Formula & Space group & Theory & Remark & Result \\
\hline
LiOsCl6 & C2/m & DFT-LDA & - & largest local magnetic moment (spin contribution) 1.524 μ_B \\
YTaN$_{2}$ & R-3m, #166 & GGA-PBEsol & without LO-TO splitting & maximum zone-center phonon frequency (no LO-TO splitting) 535 cm⁻¹ \\